Within B3LYP-D4/C-PCM with no outer waters, aqueous [Cr(C2H3N3)(H2O)5]³⁺ (octahedral, quartet, ligand bound by 1 ring N, protonated at ring N; ligand, in any protonation state: 1,2,4-triazole) is found to have a chromium–ring nitrogen bond length of 2.023 Å, a r_min(Cr–O_water) of 1.994 Å and a longest Cr–OH2 bond length of 2.015 Å.